First-principles data

CuCo (112̄0) surface (space group R3̄m, No. 166), 3.7 Å thick layer by r2SCAN+rVV10 -> work function 4.41 eV
Hf₃Se₄ (001) surface (space group C2/m, No. 12), 11.8 Å thick layer by r2SCAN -> work function 4.66 eV
In2GaTe2Se (space group Imm2), (100) surface, 8.4 Å film by MS-PBEl -> work function 4.47 eV
Au₅Y₄La (110) surface (space group P4/mmm, No. 123), 5.0 Å thick layer by r2SCAN -> work function 3.16 eV
Ag₂Mg₄Ca (001) surface (space group P4₂/mnm, No. 136), 11.3 Å thick layer by LDA -> work function 3.32 eV
CrMo (010) surface (space group Cmmm, No. 65), 6.4 Å thick layer by optB86b-vdW -> work function 4.88 eV
Ta4WMo (space group P4/mmm), (110) surface, 4.5 Å film by r2SCAN -> work function 4.65 eV
SnTa₄C₂P, (112̄0)-oriented film, film thickness ~8 Å, plane indexed on the ordered lattice by HSE06 -> work function 4.20 eV
Zr₂Hf₄CN₅ (010) surface (space group C2/m, No. 12), 9.6 Å thick layer by HSE06 -> work function 2.79 eV
ZrTiSn, (001) film, about 8 Å thick (on the ordered crystal's own axes), with Pb for the outermost Sn by LDA -> work function 3.83 eV
Co₃Fe₄, (001)-oriented film, slab thickness ca. 10 Å, Miller indices {100} in the underlying cubic lattice, Mn substitution at the outermost Fe positions by PBEsol -> work function 3.76 eV
NiAu2Sn4 (space group C2/m), (001) surface, 5.8 Å film by HSE06 -> work function 4.62 eV
IrLa₂Ca (112̄0) surface (space group R3̄m, No. 166), 4.1 Å thick layer by optB88-vdW -> work function 1.96 eV
SnRh₂Y₃ (110) surface (space group P4/mmm, No. 123), 9.5 Å thick layer by HISS -> work function 3.55 eV
Mo2P3As (space group Cm), (010) surface, 4.7 Å film by LDA -> work function 4.60 eV
W₃Ti₂, (0001)-oriented film, ~9 Å thick ({111} of the parent cubic lattice) by r2SCAN -> work function 3.53 eV
Sn₂In₆Mg (101̄0) surface (space group P3̄m1, No. 164), 9.0 Å thick layer by r2SCAN -> work function 4.04 eV
SnNiRhLaSb (100) surface (space group P4/nmm, No. 129), 4.4 Å thick layer by HSE06 (remark: doubtful) -> work function 3.99 eV
Al₅Fe₂Ti (100) surface (space group I4/mmm, No. 139), 9.8 Å thick layer by r2SCAN+rVV10 -> work function 4.47 eV
ZnAg₄Sc₅ (110) surface (space group P4/mmm, No. 123), 7.2 Å thick layer by HISS -> work function 3.70 eV
AgHf₆Sb₂, (101̄0)-oriented film, film thickness ~13 Å, plane indexed on the ordered lattice by SCAN+rVV10 -> work function 4.15 eV
Ti₄C₂O (001) surface (space group C2/m, No. 12), 9.2 Å thick layer by optB88-vdW -> work function 4.19 eV
Pd₂MgCa₂ (100) surface (space group Immm, No. 71), 4.3 Å thick layer by r2SCAN -> work function 3.19 eV
Pd₆La₂B (0001) surface (space group R3̄m, No. 166), 10.3 Å thick layer by PBEsol (remark: doubtful) -> work function 3.99 eV
HfRuSb (space group F-43m), (110) surface, 4.4 Å film by TM -> work function 4.06 eV
PaCl4 (space group I41/amd), (001) surface, 5.6 Å film by r2SCAN (remark: doubtful) -> work function 4.92 eV
Cu₇Ni₂ (101̄0) surface (space group P3̄1m, No. 162), 11.2 Å thick layer by r2SCAN -> work function 4.47 eV
WNb₃ (0001) surface (space group R3̄m, No. 166), 5.6 Å thick layer by HISS -> work function 3.52 eV
Mg2YNi (space group Cmcm), (110) surface, 11.1 Å film by r2SCAN+rVV10 -> work function 3.60 eV
ScHCl (space group R3̄m, No. 166), nanosheet, thickness 1 layer by vdW-DF-C09 -> work function 3.89 eV
RhV₂C (112̄0) surface (space group R3m, No. 160), 8.5 Å thick layer by PBEsol -> work function 4.17 eV
Ru₂ScP₂ (100) surface (space group I4/mmm, No. 139), 4.0 Å thick layer by LDA -> work function 4.93 eV